DFT (r2SCAN) run on triclinic Sc₂TaNbO₈ (P1) (remark: doubtful: it includes the strain energy of another functional's geometry) finished: energy of mixing from ScTaO4 and ScNbO4 in the Pc structure = 0.940 meV/atom